Computed values

Formula & System & Method & Remark & Result \\
\hline
elementary step CH$_4$* → CH$_3$* + H* on CH-covered Rh(111) with 4.0 preadsorbed CH per nm² & simulation cell of 1.01 nm² in the surface plane & RPBE//rev-vdW-DF2 & not checked against measurements & Δ$_r$E for separately adsorbed species 0.43 eV \\
EtOH adsorbed on hydroxylated wurtzite ZnO(10-10), with 3.0 terminal OH, 3.0 bridging OH and 3.0 H2O per nm² & undissociated, 0.75 molecules/nm² & HSE06-D3//r²SCAN+rVV10 & not checked against measurements & energy of adsorption, negative when adsorption is favorable -0.77 eV \\
Heusler GaNi$_2$Sc & - & r²SCAN + Boltzmann transport & this method missed its lab check; the phonons aren't converged & electron mean free path at 295 K, ρλ/ρ$_{ph}$ 4.02 nm; current-weighted electron MFP at 295 K 4.72 nm \\
polar orthorhombic (Pca21) Hf0.5Zr0.5O2 with Ga on 6.25% of the cation sites and compensating vacancies on 1.56% of the O sites & (001) film at -2% biaxial strain, one quasi-random Hf15Zr15Ga2O63 cell, uniform polarization reversal with the polar and spacer layers swapping roles & r²SCAN+rVV10 & - & mean anion travel with respect to the cation sublattice 0.520 Å; path-averaged effective charge of an anion -2.03 e \\